First-principles data

Q: What does HISS give for lead substituting for indium in a sheet of GaInSeTe (1 in every 9 substituted) (remark: doubtful)?
A: The electron affinity (EA) is 4.34 eV.

Task: estimate the r2SCAN result for the MgBa2B2S6(100) surface (space group No. 12) (9.9 Å thick film).
Answer: electron affinity (EA) 2.24 eV

Task: estimate the mBEEF result for the ZnLi4N2(11-20) surface (space group No. 166) (3.6 Å thick film).
Answer: electron affinity (EA) 2.16 eV

Task: estimate the r2SCAN+D4 result for the (11-20) surface of BaSrTe2 (space group R3m) (9.4 Å film).
Answer: electron affinity (EA) 2.17 eV

Task: estimate the HISS+SOC result for the (11-20) surface of MgBeZnTe3 (space group P3m1) (8.5 Å film).
Answer: electron affinity (EA) 2.94 eV

Q: What does r2SCAN give for the MnRb2I6(111) surface (space group No. 225) (6.4 Å thick film)?
A: The electron affinity (EA) is 5.55 eV.

Task: estimate the SCAN+rVV10 result for a (110) film of Cs2In2As2S (about 12 Å thick (on the ordered crystal's own axes), with Rb for the outermost Cs).
Answer: electron affinity (EA) 2.42 eV

Task: estimate the HSE06 result for the ScKSeTe(11-20) surface (space group No. 160) (8.2 Å thick film).
Answer: electron affinity (EA) 2.54 eV

Q: What does r2SCAN+rVV10 give for a 2D sheet of Ga3InSe4 (remark: doubtful)?
A: The electron affinity (EA) is 3.89 eV.

Task: estimate the HSE06 result for the AlInP2(110) surface (space group No. 122) (8.0 Å thick film).
Answer: electron affinity (EA) 3.82 eV

Task: estimate the r2SCAN result for the (110) surface of NaAlF4 (space group Cmcm) (10.6 Å film).
Answer: electron affinity (EA) 1.39 eV

Q: What does PBEsol give for the AlZnNO(100) surface (space group No. 29) (11.0 Å thick film)?
A: The electron affinity (EA) is 3.89 eV.